Computed values

Within r2SCAN+rVV10, PbGeTe2 (R3m) is found to have a formation energy per atom of -0.23 eV/atom.
Within r2SCAN, Sc₃TiRh₄SbTe₃ (P4̄2m, tetragonal) is found to have a formation energy per atom of -1.12 eV/atom.